Task: estimate the r²SCAN result for Lu₂Hf₂WSi₄ [Pnma].
Answer: formation energy -0.8 eV per atom

Q: What does GGA-PBEsol give for Zr₃Ta₂Ga₃C(10-10) surface [P6₃/mcm]?
A: The surface energy is 2.0 J/m².

Task: estimate the r²SCAN+rVV10 result for Gd₃RuO₇ [Cmcm] (remark: the magnetic order is undecided).
Answer: net magnetic moment 0.4 μB per atom

Q: What does r²SCAN give for Ni₆RuZn [Fm-3m]?
A: The shear modulus is 94 GPa and the Young's modulus is 245 GPa.

Q: What does r²SCAN give for Ni₃B(121) surface [Pnma] (no spin)?
A: The work function is 5.1 eV.

Q: What does r²SCAN+rVV10 give for GdBi₅MnGe₅Te₁₅ [Cm]?
A: The volume is 31 Å³ per atom.

Task: estimate the r²SCAN result for Y₃Ni₂RhSb₃ [P3m1].
Answer: shear modulus 52 GPa and Young's modulus 134 GPa

Task: estimate the HSE result for Cd₂TeSe [P-4m2] (elements: metals).
Answer: energy of the cheapest swap of two unlike atoms 3.72 eV

Task: estimate the r²SCAN result for Y₂Hf₃Ge₄ [Pnma].
Answer: mean energy of a set of vacancies 2.09 eV

Q: What does r²SCAN give for PtIn(110) surface [C2/m]?
A: The surface energy is 1.1 J/m².

Q: What does r²SCAN give for Sr₄Hf₃O₁₀ [I4/mmm]?
A: The bulk modulus is 153 GPa.

Task: estimate the r²SCAN result for In₂O₃ [Pnma].
Answer: net magnetic moment 0.0 μB per atom